First-principles data

PBE+D2 predicts that Mo2S3Se (P3m1) (-3% uniaxial strain along [0001], other dimensions held) has an effective mass of electrons of 0.55 m0.

PET-MAD-S 1.6 (machine-learned potential) gives L10 CuNi (under uniaxial strain of +2% in the [100] direction) (remark: without LO-TO splitting) a highest Γ-point phonon frequency of 289 cm-1.

DFT-PBE gives W4Ag (I4/mmm, #139) a lattice constant a of 3.256 angstrom, a c of 15.61 angstrom, a density of 16.93 g cm⁻³ and a mean NN distance of 2.722 angstrom.

SCAN predicts that Cr2OSI2 (Pmm2) has a maximum atom-resolved spin moment of 3.028 μB.

DFT (LDA) gives Ni5Ge3 (C2/c, #15) (under 20 GPa) a DOS within ~0.4 eV of EF of 0.482 states/eV per atom.

DFT (LDA) gives In2AlAsSb2 (P3m1, #156) (under biaxial strain of +3% in the (0001) plane) (remark: without LO-TO splitting) a highest Γ-point phonon frequency of 311 cm-1.

DFT (LDA) gives In2Ga2SeTe3 (Fmm2, #42) a heat of formation of -0.30 eV per atom.

HSE06@PBE predicts that Cd2AlNbS6 (R3, #146) has a theoretical E_gap of 2.12 eV.

DFT (r2SCAN) gives NaAuAs (P6_3/mmc, #194) a heat of formation of -0.36 eV per atom.

DFT (r2SCAN) gives NiAg (P4/mmm, #123) a volume of 13.8 Å^3/atom.

DFT (r2SCAN) gives PbGe (P6_3/mmc, #194) (under 4.5 GPa) a volume of 24.6 Å^3/atom.

rSCAN predicts that LiPt6Pd (P4/mmm, #123) has a DOS within ~0.2 eV of EF of 0.995 states/eV per atom.

DFT-PBE predicts that ZrW2TiSi4 (Pm) has a lattice constant a of 4.925 angstrom, a b-axis length of 3.982 angstrom, a c of 6.209 angstrom, a density of 8.444 g cm⁻³, a mean NN distance of 2.531 angstrom and a β (conventional cell) of 91.07 °.

DFT-PBEsol predicts that ZrCo2H4 (I41/a) (on the lattice of ZrV2H4) has a DOS within ~0.4 eV of EF of 0.621 states/eV per atom, a spin polarization around the Fermi energy of -51.08 % and a maximum atom-resolved spin moment of 1.239 μB.

DFT-PBE gives Cu2InAlO4 (P-3m1, #164) (remark: doubtful) a reciprocal of the direction-averaged inverse hole effective mass of 3.382 m0.

DFT-PBEsol predicts that TaNi3Cu3Ga (Pmmm) (at 12 GPa) has a volume of 11.4 Å^3/atom.